With r2SCAN, we obtain for Li13Ag3 in Pm-3m a calculated density of 2.45 g/cm3, an E_compound − E_competing phases of 7 meV/atom, an E_coh of 1.90 eV per atom and a density of states at the Fermi level of 0.36 per eV per atom.

With r2SCAN, we obtain for Ba₂Ta₁₅O₃₂ in R-3, rhombohedral a calculated density of 9.30 g/cm3, an E_compound − E_competing phases of -17 meV/atom, an E_coh of 7.39 eV per atom and a density of states at the Fermi level of 0.20 per eV per atom.

Calculations on PbCuAsO₄ in P2/c, monoclinic with r2SCAN+U+rVV10 yield a calculated density of 6.10 g/cm3 and an E_compound − E_competing phases of 17 meV/atom.

With r2SCAN, we obtain for Gd₃Ni₇B₂ in P6₃/mmc, hexagonal a calculated density of 9.44 g/cm3, an E_compound − E_competing phases of -14 meV/atom, an E_coh of 5.19 eV per atom and a density of states at the Fermi level of 0.42 per eV per atom.

Calculations on HfFeCo₄ in F-43m, cubic with r2SCAN yield a calculated density of 10.34 g/cm3, an E_compound − E_competing phases of 63 meV/atom, an E_coh of 5.16 eV per atom and a density of states at the Fermi level of 0.64 per eV per atom.

With r2SCAN+rVV10, we obtain for RbCeTe₂ in R-3m, rhombohedral a calculated density of 5.02 g/cm3, an E_compound − E_competing phases of -128 meV/atom and an E_coh of 4.21 eV per atom.

With r2SCAN, we obtain for caesium ozonide in P2₁/c, monoclinic a calculated density of 3.67 g/cm3, an E_compound − E_competing phases of 55 meV/atom and an E_coh of 2.95 eV per atom.

With r2SCAN+rVV10, we obtain for chalcopyrite MgSnP₂ a calculated density of 3.44 g/cm3, an E_compound − E_competing phases of -3 meV/atom and an E_coh of 3.50 eV per atom.